r²SCAN predicts that Ga4B2As3Sb3 (#156) has a lowest zone-centre optic mode frequency (negative when imaginary) of 35.06 1/cm.

r²SCAN predicts that manganese aluminum boride MAB phase (biaxial ε_∥ = +3%, (001) plane) has a lowest zone-centre optic mode frequency (negative when imaginary) of 225.4 1/cm.

MACE-MPA-0 (machine-learned potential) gives Ag2Al (#36) a lowest zone-centre optic mode frequency (negative when imaginary) of 53.11 1/cm.

PBEsol gives In5NP2As2 (#160) (biaxial ε_∥ = -2.4%, (0001) plane) a lowest zone-centre optic mode frequency (negative when imaginary) of 29.56 1/cm.

HSE06 predicts that MnCoNiCd (#216) has a lowest zone-centre optic mode frequency (negative when imaginary) of 162.9 1/cm.

r²SCAN gives In2Al2AsP3 (R3m) a lowest zone-centre optic mode frequency (negative when imaginary) of 44.53 1/cm, a lattice thermal conductivity (κ_xx + κ_yy + κ_zz)/3 at room temperature of 25.70 W/mK, a lattice contribution to the thermal conductivity normal to the c axis at room temperature of 31.35 W/mK and an average lattice thermal conductivity of the isotopically pure crystal at room temperature of 25.78 W/mK.

B3LYP gives HgZn3S3Se (#160) a lowest zone-centre optic mode frequency (negative when imaginary) of 31.76 1/cm.

r²SCAN predicts that Ga3AlN4 (#160) has a lowest zone-centre optic mode frequency (negative when imaginary) of 107.8 1/cm, an orientationally averaged electronic relative permittivity ε_r,∞ of 5.128, an isotropically averaged refractive index n(λ → ∞) of 2.264 and a linear birefringence (e-ray index minus o-ray index) of -0.005.